Simulation summary

We ran r²SCAN+rVV10 on monoclinic Pt$_2$TiS$_6$ (C2/m) and found that its electron mass within layers is 0.49 m_e, its electron density of states mass is 2.3 m_e, its effective density of conduction states at 300 K is 8.7e+19 per cm³, its distance to the next conduction band is 0.34 eV, its hole mass is 1.4 m_e and its hole mass within layers is 1.1 m_e.